Calculated properties

compound  space group  case  method  configurational energy relative to the ordered R3m structure containing 38% unlike pairs [meV atom⁻¹]
gallium aluminum nitride (GaAlN$_2$)  No. 160  R3m ordering, 25% unlike pairs  SevenNet-0 (machine-learned potential)  2.999